DFT results

Formula	Symmetry	Case	Theory	Result	measured
Pd3Nb2S8	P-3m1	-	r2SCAN+rVV10	calculated lowest direct band-gap energy E_dir 1.491 eV	-
MoSe2	P-6m2	at 1.5 GPa	DD-RSH-CAM	calculated lowest direct band-gap energy E_dir 2.075 eV; median energy of optical excitations 4.523 eV	MoSe2 (P63/mmc) at ambient pressure: smallest direct gap = 1.42 eV (bulk)